We ran DFT-r2SCAN on Ti6CrFe5N2 (titanium chromium iron nitride) (Imma, #74) and found that its largest atomic moment is 2.40 μB, its magnetisation is 0.41 T and its size of the spin polarisation at Fermi level is 61 %. When BaRu2O6 (barium ruthenium oxide) (P-31m, #162) is calculated with DFT-r2SCAN, the largest atomic moment is 1.38 μB, the magnetisation is 0.00 T and the lead of parallel spins over the best other order is -254 meV per magnetic atom. We ran DFT-r2SCAN on Mn3TiN3 (P4/mmm) and found that its largest atomic moment is 3.45 μB, its magnetisation is 0.63 T, its size of the spin polarisation at Fermi level is 0.00 % and its lead of parallel spins over the best other order is -117 meV per magnetic atom. When Zr3MnRuAlO (F-43m, #216) is calculated with DFT-r2SCAN, the largest atomic moment is 3.36 μB, the magnetisation is 0.00 T, the size of the spin polarisation at Fermi level is 0.00 % and the lead of parallel spins over the best other order is -51 meV per magnetic atom. When Fe3N3H2 (Cmcm, #63) is calculated with DFT-r2SCAN, the largest atomic moment is 3.23 μB and the magnetisation is 0.00 T. We ran r²SCAN+rVV10 on GeV2S5 (P-4m2, #115) and found that its largest atomic moment is 1.71 μB, its magnetisation is 0.00 T and its lead of parallel spins over the best other order is -23 meV per magnetic atom. When FePtInO5 (Cm) is calculated with r²SCAN+U, the largest atomic moment is 3.99 μB and the lead of parallel spins over the best other order is -98 meV per magnetic atom. We ran DFT-r2SCAN on CoNi5Si3 (cobalt nickel silicide) (Amm2, #38) (remark: the magnetic order is undecided) and found that its largest atomic moment is 1.01 μB, its magnetisation is 0.10 T, its size of the spin polarisation at Fermi level is 1 % and its lead of parallel spins over the best other order is 3 meV per magnetic atom. We ran DFT-r2SCAN on SrNiN (strontium nickel nitride) (Pnma, #62) (remark: the magnetic order is undecided) and found that its largest atomic moment is 0.60 μB, its magnetisation is 0.07 T, its size of the spin polarisation at Fermi level is 15 % and its lead of parallel spins over the best other order is -24 meV per magnetic atom. We ran DFT-PBEsol on ThCr2GeC (Cmcm, #63) and found that its largest atomic moment is 0.78 μB, its magnetisation is 0.00 T, its size of the spin polarisation at Fermi level is 0.00 % and its lead of parallel spins over the best other order is -7 meV per magnetic atom. We ran DFT-r2SCAN on intermetallic Mn2Zn (I4/mmm, #139) and found that its largest atomic moment is 3.72 μB, its magnetisation is 0.00 T, its size of the spin polarisation at Fermi level is 0.00 % and its lead of parallel spins over the best other order is -99.6 meV per magnetic atom. When Ag2(BF4)F2 (Pm, #6) is calculated with r²SCANh, the largest atomic moment is 0.47 μB, the magnetisation is 0.00 T and the lead of parallel spins over the best other order is -1 meV per magnetic atom. When SrLaVO4 (strontium lanthanum vanadium oxide) (Cc, #9) is calculated with DFT-r2SCAN, the largest atomic moment is 1.35 μB, the magnetisation is 0.00 T and the lead of parallel spins over the best other order is -56 meV per magnetic atom. We ran r²SCAN+rVV10 on VSCl (C2/m, #12) and found that its largest atomic moment is 1.72 μB, its magnetisation is 0.39 T and its lead of parallel spins over the best other order is 1 meV per magnetic atom. We ran DFT-r2SCAN on Co2Zr2TaN5 (cobalt zirconium tantalum nitride) (Cm, #8) and found that its largest atomic moment is 1.88 μB, its magnetisation is 0.00 T and its lead of parallel spins over the best other order is -44 meV per magnetic atom. When MnCo2B2 (manganese cobalt boride) (Cmmm, #65) is calculated with DFT-r2SCAN (remark: the magnetic order is undecided), the largest atomic moment is 3.75 μB, the magnetisation is 1.53 T, the size of the spin polarisation at Fermi level is 11 % and the lead of parallel spins over the best other order is 2 meV per magnetic atom. We ran r²SCAN+U on NiHf2O5 (nickel hafnium oxide) (Cc, #9) and found that its largest atomic moment is 1.67 μB, its magnetisation is 0.00 T and its lead of parallel spins over the best other order is -11.2 meV per magnetic atom. When Mn3CuPo4 (P-42m) is calculated with DFT-r2SCAN (remark: the magnetic order is undecided), the largest atomic moment is 4.23 μB, the magnetisation is 0.19 T, the size of the spin polarisation at Fermi level is 90 % and the lead of parallel spins over the best other order is -126 meV per magnetic atom. When intermetallic Nb2Fe (P-3m1, #164) is calculated with DFT-r2SCAN, the largest atomic moment is 2.17 μB, the magnetisation is 0.00 T, the size of the spin polarisation at Fermi level is 0.00 % and the lead of parallel spins over the best other order is -8 meV per magnetic atom. We ran DFT-r2SCAN on Ni2C (nickel carbide) (P-3m1, #164) (remark: the magnetic order is undecided) and found that its largest atomic moment is 0.87 μB, its magnetisation is 0.58 T, its size of the spin polarisation at Fermi level is 73 % and its lead of parallel spins over the best other order is 0.0 meV per magnetic atom. We ran DFT-r2SCAN on intermetallic ScTaCo4Al2 (P4/mmm, #123) and found that its largest atomic moment is 1.07 μB, its magnetisation is 0.00 T, its size of the spin polarisation at Fermi level is 0.00 % and its lead of parallel spins over the best other order is -34 meV per magnetic atom. When Mg2Cr2S5 (magnesium chromium sulfide) (Pmc21, #26) is calculated with r²SCAN+rVV10 (remark: the magnetic order is undecided), the largest atomic moment is 2.79 μB, the magnetisation is 0.43 T and the lead of parallel spins over the best other order is 0.0 meV per magnetic atom. When Mn3Ni14Be8Si3 (manganese nickel beryllium silicide) (P4/nmm, #129) is calculated with DFT-r2SCAN, the largest atomic moment is 3.69 μB, the magnetisation is 0.00 T, the size of the spin polarisation at Fermi level is 0.00 % and the lead of parallel spins over the best other order is -80 meV per magnetic atom. We ran DFT-r2SCAN on ScRuMoO6 (scandium ruthenium molybdenum oxide) (Pmmn, #59) (remark: the magnetic order is undecided) and found that its largest atomic moment is 0.76 μB, its magnetisation is 0.12 T, its size of the spin polarisation at Fermi level is 87 % and its lead of parallel spins over the best other order is 1 meV per magnetic atom. We ran r²SCAN+U on Cu3HgMnSbO6 (C2, #5) and found that its largest atomic moment is 4.28 μB, its magnetisation is 0.00 T and its lead of parallel spins over the best other order is -1 meV per magnetic atom. When YReFe2B2 (R-3m) is calculated with DFT-r2SCAN, the largest atomic moment is 2.25 μB, the magnetisation is 0.00 T, the size of the spin polarisation at Fermi level is 0.00 % and the lead of parallel spins over the best other order is -19.1 meV per magnetic atom. We ran r²SCAN+rVV10 on Cr2IrSe5 (chromium iridium selenide) (P-1, #2) and found that its largest atomic moment is 2.91 μB, its magnetisation is 0.40 T, its size of the spin polarisation at Fermi level is 28 % and its lead of parallel spins over the best other order is 14.2 meV per magnetic atom. We ran r²SCAN+rVV10 on SnC (tin carbide) (P-3m1, #164) (remark: the magnetic order is undecided) and found that its largest atomic moment is 0.07 μB, its magnetisation is 0.00 T and its size of the spin polarisation at Fermi level is 2 %. We ran r²SCAN+U on Sr3Ti2TcO9 (strontium titanium technetium oxide) (C2/c, #15) and found that its largest atomic moment is 1.55 μB, its magnetisation is 0.00 T and its lead of parallel spins over the best other order is -67 meV per magnetic atom. When ScCrC2 (scandium chromium carbide) (P63/mmc, #194) is calculated with DFT-r2SCAN, the largest atomic moment is 1.20 μB, the magnetisation is 0.00 T, the size of the spin polarisation at Fermi level is 0.00 % and the lead of parallel spins over the best other order is -71 meV per magnetic atom. We ran DFT-r2SCAN on intermetallic Ni6PdPt (Fm-3m, #225) and found that its largest atomic moment is 0.87 μB, its magnetisation is 0.67 T, its size of the spin polarisation at Fermi level is 75 % and its lead of parallel spins over the best other order is 62 meV per magnetic atom. We ran r²SCAN+rVV10 on Fe4VSe5 (P21/m) and found that its largest atomic moment is 3.14 μB, its magnetisation is 0.00 T and its lead of parallel spins over the best other order is -242 meV per magnetic atom.